α-cristobalite SiO2(101) with 4.9 single silanols per nm², reaction O-H* + Sn(tBu)(NMe2)3 → O-Sn(tBu)(NMe2)2* + HNMe2 (first ligand exchange), 1.63 nm² cell by rev-vdW-DF2//r2SCAN+rVV10 (remark: not checked against measurements) => E_ads before reaction (negative = bound) -1.31 eV, energy of reaction between isolated reactants and isolated products -1.46 eV, overall reaction energy at the best site found, separated reactants to separated products -1.59 eV, reaction energy excluding product desorption (separated reactants to adsorbed products) -1.78 eV, energy needed to release the adsorbed product into the gas phase 0.32 eV
Si(111) with one H on each top Si atom, etch step (*Si)3SiH + MeOH(g) → (*Si)3Si(OCH3) + H2(g) (MeOH replacing H), 1.15 nm² surface cell by HSE06-D3(BJ)//r2SCAN+rVV10 (remark: not checked against measurements) => E_ads before reaction (negative = bound) -0.19 eV, E_rxn, isolated reactants to isolated products -0.59 eV, E(adsorbed products) − E(separated reactants) -0.66 eV, energy of the desorbed gaseous product relative to its adsorbed state 0.07 eV
Si(001)-2×1 with H termination, reaction GeH3SiH3(g) + H* → SiH3* + GeH4(g) (exchange with a surface group; the two bonds swap partners) at a surface Ge atom next to Ge, 2.36 nm² supercell by rev-vdW-DF2//r2SCAN+rVV10 (remark: not checked against measurements) => adsorption energy E_ads of the reactant (negative = exothermic) -0.36 eV, E(separated products) − E(separated reactants) -0.31 eV, energy change on going from infinitely separated reactants to surface-bound products, before any desorb -0.47 eV, energy change on desorption of the product molecule (adsorbed → gas) 0.16 eV